With r2SCAN+rVV10, we obtain for α-SnO a relative mass loss Δm/m_0 for the first O2 release step of 11.9 %. Calculations on W(AsO3)(AsO4) (P3) with r2SCAN+U yield a relative mass loss Δm/m_0 for the first O2 release step of 3.6 %. Calculations on K2CdOsO6 (Fm-3m) with r2SCAN meta-GGA yield a relative mass loss Δm/m_0 for the first O2 release step of 3.4 %. With r2SCAN+U, we obtain for Ba2CoSbO6 (P-6m2) a relative mass loss Δm/m_0 for the first O2 release step of 1.0 %. With r2SCAN meta-GGA, we obtain for K3BiPa2O9 (Cmmm) a relative mass loss Δm/m_0 for the first O2 release step of 1.7 %. With r2SCAN meta-GGA, we obtain for KBa2IrO6 (P21/c) a relative mass loss Δm/m_0 for the first O2 release step of 0.9 %.